Computed values

compound & space group & system & theory & result \\
\hline
orthorhombic RbNa5S6 & Amm2 & ε_biax = +3% in the (010) plane & PET-OMat-S+D3(BJ) (machine-learned potential) & energy relative to the unstrained cell 5.592 meV/atom; mean in-plane stress, positive in tension 1.165 GPa \\
CaBe2Ge2-type LaNi2As2 & - & (001) in-plane biaxial strain of -3.6%, no out-of-plane cell relaxation & PET-OMat-S (machine-learned potential) & energy relative to the unstrained cell 37.96 meV/atom; mean in-plane stress, positive in tension -10.76 GPa \\
rhombohedral boron suboxide (B6O) & R-3m & under uniaxial strain of -0.8% in the [1-100] direction & r²SCAN+rVV10 & energy relative to the unstrained cell 0.909 meV/atom; uniaxial stress, positive in tension -4.693 GPa \\
monoclinic GeSi5 & C2/m & under uniaxial strain of -1.5% in the [010] direction & Tersoff (force field) & energy relative to the unstrained cell 2.064 meV/atom; uniaxial stress, positive in tension -2.116 GPa \\